With vdW-DF3-opt2, we obtain for Al2NP in P-4m2 a lowest optical phonon at the zone centre (negative if imaginary) of 114.0 cm⁻¹.